First-principles data

With r²SCAN, we obtain for In2N6Sc3Y in Amm2 (-3.6% isotropic strain within the (001) plane) (remark: doubtful: two programs disagree under PBEsol) a hole eff. mass (directional harmonic avg.) of 0.519 mₑ.